At the transition-state theory on r2SCAN+rVV10 level, the etch step (*O)2SiF2 + HF(g) + iPrOH(g) → (*O)SiF3 + *OH + CH3(CH(CH3)(OH))(g) (HF breaking the Si-O back bond, with iPrOH as the proton's relay; once the site has reacted with 1 HF) on amorphous SiO₂ surface with a coverage of 4.1 OH/nm² (at the Si that starts bonded to F at 1.57, F at 1.58, O at 1.60 and O at 1.61 Å, whose 1.61 Å bond breaks, 1.45 nm² cell) (remark: this method missed its lab check on barriers; one patch of a glass that a learned potential made; one site of one small amorphous model; the products lie above the transition state; the surface is metastable, as it has a lower form) shows a base-10 logarithm of the first-order rate constant in s⁻¹ for reaction of the adsorbed reactant at 25 °C of 3.4, a base-10 logarithm of the first-order rate constant in s⁻¹ for reaction of the adsorbed reactant at 250 °C of 7.5 and a base-10 logarithm of the first-order rate constant in s⁻¹ for reaction of the adsorbed reactant at 600 °C of 9.6.